Computed values

[r²SCAN] Fe₆Si₂B [P-62m, hexagonal]: E_form of the lowest-energy stoichiometric antisite pair = 1.15 eV